First-principles data

Formula; Space group; System; Functional; Remark; Total spin moment ms of the cell [μ_B]; Largest local spin magnetic moment μ_spin [μ_B]
Li2TaNbO6; R3; Mn substituting for Li (site 1 of 2), 1 in 8; SCAN; doubtful: the moment doesn't fit the electron count, so bands are partly filled on this k-mesh; 5.259; 4.464
Y2PF3; Cmmm; neutral F vacancy (site 1 of 2), 24-atom cell; DFT-PBEsol; doubtful: the moment doesn't fit the electron count, so bands are partly filled on this k-mesh; 0.554; 0.014
GeSi2; No. 2; neutral Ge vacancy defect (next to 2 Ge and 2 Si), supercell size: 24 atoms; PBE+D2; -; 0.035; 0.006
β-cristobalite silicon dioxide; No. 122; F at the O position, 1/16 substitution; DFT-PBEsol; -; 0.993; 0.147
ordered Al0.2Sc0.8N; No. 87; S at the N position (next to 2 Al and 4 Sc), 1/15 substitution; DFT-r2SCAN; doubtful; 0.399; 0.016
In2Al3As5; Cm; neutral In vacancy, 30-atom cell; HSE03; doubtful; 0.000; 0.000
Al2Ga3InN6; No. 8; neutral Ga vacancy defect (site 3 of 3), supercell size: 36 atoms; DFT-PBE; -; 3; 0.455
LiMnO2; P2/c; Co substituting for Mn, 1 in 8; DFT-PBEsol; -; 2.001; 3.362
sodium selenate; No. 70; neutral Se vacancy defect, supercell size: 28 atoms; TPSS; -; 6; 1.222
ordered W0.5Mo0.5S2; No. 187; Sc at the W position, 1/4 substitution; PBE+D3(BJ); doubtful: the moment doesn't fit the electron count, so bands are partly filled on this k-mesh; 1.302; 0.209
Al4TeSe2S; P3m1; Zn substituting for Al (site 4 of 4), under +0.75% of biaxial strain in the (0001) plane (on the ordered crystal's own axes), 1 in 16; PBE+D3(BJ); doubtful: the moment doesn't fit the electron count, so bands are partly filled on this k-mesh; 0.585; 0.029
ordered MoS0.5Se1.5; No. 156; neutral S on the Mo site (next to 3 S and 3 Se), supercell size: 24 atoms; vdW-DF2; doubtful: the moment doesn't fit the electron count, so bands are partly filled on this k-mesh; 0.632; 0.110
ordered Sc0.75In0.25N; No. 139; neutral In vacancy defect, supercell size: 32 atoms; DFT-PBE; doubtful; 0.321; 0.051
germanium diselenide; No. 43; Sb at the Ge position (site 1 of 2), 1/12 substitution; PBE+D3(BJ); -; 0.988; 0.182
AlBa3As3; No. 64; neutral interstitial Li, supercell size: 28 atoms; PBEsol+D3; doubtful; 0.000; 0.000
ordered In0.5Ga0.5AlO3; No. 8; Pb at the In position, 1/4 substitution; PW91; -; 0.926; 0.258